transition-state theory on optB88-vdW//r²SCAN+rVV10 predicts that the reaction [C6H5N]H* + WOCl4 → [C6H5N]WOCl3* + HCl at a full inhibitor layer of aniline (bound by aniline → C6H6N* + ½ H2; 4.5 per nm²), less one molecule per cell, on clean TiN (100) facet (in-plane cell area 1.78 nm², pressure of the gas 10 Pa) (remark: not checked against measurements; an upper limit; with estimated vibrations) has a log10 of the net rate per site in s⁻¹ at 250 °C, ignoring competing reactions of 4.1, a log10 of the net rate per site in s⁻¹ at 400 °C, ignoring competing reactions of 4.0 and a log10 of the net rate per site in s⁻¹ at 550 °C, ignoring competing reactions of 4.0.